{"compound": "the gas-phase dissociative electron attachment e⁻ + BH2(NHMe) → BH(NHMe)⁻ + H", "method": "r2SCAN-D4//ωB97X-D3(BJ)", "remark": "not checked against measurements", "minimum energy thermochemically required for the reaction at 0 K [eV]": 4.49}
{"compound": "ABC-type thermal ALD of IrSi (A = IrH(PF3)4, B = SiHCl3, C = H2) on Si-terminated IrSi(011) (cell axes b < a < c)", "system": "doses: 10 Pa for 2 s then 100 Pa for 10 s then 100 Pa for 10 s, with 5 s purges", "method": "a mean-field microkinetic model on r2SCAN+rVV10//rev-vdW-DF2 (worse than guessing on published processes)", "remark": "this model missed its lab check; growth from the precursor alone may be false; some by-products' volatility is assumed; saturation is unsure, as dense layers rebuild the surface; no growth of IrSi, with solid IrP2 favoured; that may be false, as this functional puts deposition too far uphill", "net areal density of Ir atoms added per cycle at 100 °C [atoms/nm²]": 0.00, "net areal density of Si atoms added per cycle at 100 °C [atoms/nm²]": 0.00, "net areal density of Ir atoms added per cycle at 200 °C [atoms/nm²]": 0.00, "net areal density of Si atoms added per cycle at 200 °C [atoms/nm²]": 0.00}
{"compound": "[Ru(C2O4)(H2O)4] (solvent: water)", "system": "octahedral, singlet, ligand bound by 2 carboxyl O; ligand, in any protonation state: oxalate", "method": "B3LYP-D4/C-PCM with no outer waters", "highest ν_harm [cm-1]": 3809}
{"compound": "Si3Ge (P-4m2) with Te on 12.5% of the Ge sites (1.5×10²¹ cm⁻³)", "system": "ordered alloy, periodic array of neutral dopants, at the undoped r2SCAN lattice, no spin-orbit coupling", "method": "LAK on r2SCAN geometries", "remark": "not checked against measurements", "free-electron-to-donor ratio n/N_D": 2}
{"compound": "C6H6 adsorbed on Mo(110) precovered with 8.0 O per nm²", "system": "1.12 nm² cell", "method": "optB88-vdW//rev-vdW-DF2", "remark": "the same calculation in rev-vdW-DF2 missed its lab check on clean surfaces; the layer rearranges into a higher form than its reference, and a lower one may exist", "adsorption energy E_ads (negative = bound) [eV]": -1.55, "weakening of adsorption relative to the clean surface (positive if weaker) [eV]": 0.78}
{"compound": "SiO2/Si(001) system with nitrogen incorporation", "system": "Si atom (bonded to 3 O at 1.60 to 1.63 Å and 1 Se at 2.22 Å; bonded to the added Se; 2.2 Å into the amorphous SiO2 from the interface) at an N dangling bond (backed by two Si) with Se in place of the N (charge 0; 2.1 Å into the amorphous SiO2 from the interface) in a stack", "method": "PBEsol ΔSCF on HSE06 geometries", "remark": "atoms' shifts narrowly missed their lab check; one small model of the interface; the frozen core made Si's shifts 12% too large in test molecules", "XPS binding-energy shift of Si 2p from the same atom's defect-free value [eV]": -0.07, "initial-state term of ΔE_B(Si 2p) relative to the same atom in the defect-free model [eV]": 0.28, "final-state term of ΔE_B(Si 2p) relative to the same atom in the defect-free model [eV]": -0.35}
{"compound": "tetragonal ZrO2 (P42/nmc) whose cation sites are 12.5% Gd and 6.25% Si and whose O sites are 3.12% vacant for charge compensation", "system": "stress-free, one quasi-random Zr26Gd4Si2O62 cell", "method": "DFT (PBEsol)", "remark": "not checked against measurements; the tetragonal cell is distorted, and is tetragonal only on average", "average ion-clamped dielectric constant ε_∞": 5.28}
{"compound": "the Σ13 (431)[-111] symmetric tilt grain boundary in fcc Au", "method": "DFT (PBEsol)", "remark": "not checked against measurements; may depend on the cell's size", "W_sep [J m-2]": 1.91}
{"compound": "beryllium-doped HfO2, monoclinic P21/c polymorph, 3.12% cation-site substitution, 1.56% of O sites vacant as compensation", "system": "clamped to the polar phase's (111) plane at 0% biaxial strain, in its own lowest orientation, one quasi-random Hf31BeO63 cell", "method": "r2SCAN meta-GGA", "remark": "not checked against measurements; the monoclinic phase is strongly distorted", "average low-frequency dielectric constant at constant strain": 24.3, "clamped static ε_⊥, with the long axis at approx. 55° and the twofold axis at approx. 55° to the film normal and the normal within its acute angle": 20.3, "average ion-clamped dielectric constant ε_∞": 4.45, "ε_min^S (static, smallest principal value)": 15.3, "ε_2^S (static, ε_1^S ≤ ε_2^S ≤ ε_3^S, principal values)": 22.7, "largest eigenvalue of the static dielectric tensor at fixed strain": 34.8}
{"compound": "amorphous WO3, OH coverage 4.1 nm⁻² (native WOx model)", "system": "reaction O-H* + Ru(tmm)(CO)3 → O-Ru(CO)3(tmm·H)* (Ru(tmm)(CO)3 = tricarbonyl(trimethylenemethane)ruthenium) at a full inhibitor layer of butylphosphonic acid (bound by BuPO3H2 + OH* → PC4H10O3* + H2O; 1.4 per nm²), 1.46 nm² cell", "method": "optB88-vdW//r2SCAN+rVV10", "remark": "not checked against measurements; one patch of a glass that a learned potential made", "energy of the transition state with respect to the separated reactants [eV]": -0.19, "transition-state energy relative to the adsorbed state [eV]": 0.77, "ΔE‡ shift of the TS level by the inhibitor (inhibited − uninhibited, best site on each) [eV]": -0.31, "ΔE_r for forming the adsorbed products from the non-interacting reactants [eV]": -1.15}
{"compound": "reaction TaF3(OH)(g) + e⁻ → TaF3⁻(g) + OH(g)", "method": "CCSD(T)//ωB97X-D3(BJ)", "remark": "not checked against measurements", "minimum energy thermochemically required for the reaction at 0 K [eV]": 3.88}
{"compound": "TS1 for H3PO4-assisted Si–N hydrolysis of Si(NH2)3-NHSi(OH)3 (Si3N4 cluster model) in water", "system": "3 further explicit waters, etchant at 1 mol/L, associative path; at this point: Si-O forms", "method": "ωB97M-V/SMD//B3LYP-D4", "bond order (Wiberg) of the Si–N linkage to the departing fragment": 0.79, "central Si atomic charge (IAO) [e]": 1.74, "IAO charge on the leaving N [e]": -1.21, "Wiberg bond index (WBI) for the incipient Si–O bond": 0.17}
{"compound": "bare (111) face of copper", "system": "reaction HfCp(NMe2)3 → C11H22HfN3* + H* (by C-H scission; HfCp(NMe2)3 = (cyclopentadienyl)tris(dimethylamido)hafnium) at a full inhibitor layer of aniline (bound by aniline → C6H6N* + ½ H2; 5.4 per nm²), less one molecule per cell,, 1.48 nm² cell", "method": "r2SCAN+rVV10", "remark": "not checked against measurements; an unconfirmed saddle", "energy of the transition state with respect to the separated reactants [eV]": 1.69, "transition-state energy relative to the adsorbed state [eV]": 2.29, "ΔE‡ shift of the TS level by the inhibitor (inhibited − uninhibited, best site on each) [eV]": 2.33}
{"compound": "gaseous NiF3", "system": "name: nickel trifluoride", "method": "ωB97X-D3(BJ)", "harmonic wavenumber of normal mode 1 of 6 in order of increasing frequency [cm-1]": 77, "harmonic wavenumber of normal mode 2 of 6 in order of increasing frequency [cm-1]": 151, "harmonic wavenumber of normal mode 3 of 6 in order of increasing frequency [cm-1]": 175, "harmonic wavenumber of normal mode 4 of 6 in order of increasing frequency [cm-1]": 620, "harmonic wavenumber of normal mode 5 of 6 in order of increasing frequency [cm-1]": 654, "harmonic wavenumber of normal mode 6 of 6 in order of increasing frequency [cm-1]": 735}
{"compound": "CHNH2 adsorbed on Si-terminated ZrSi2(021) (axes c < a < b)", "method": "optB88-vdW//rev-vdW-DF2", "remark": "the same calculation in rev-vdW-DF2 missed its lab check", "formation energy relative to CH4(g), NH3(g) and H2(g) [eV]": 0.68}
{"compound": "fluorinated β-Ga2O3(010), with 11.6 F per nm²", "system": "reaction Ga(CH3)* + 2 F* → Ga vacancy + GaF2(CH3)(g) at a top Ga atom (originally bonded to 3 F and 2 O), 1.37 nm² cell", "method": "r2SCAN+rVV10", "remark": "not checked against measurements; the surface is metastable, as it has a lower form", "desorption energy of the etching product [eV]": 4.47}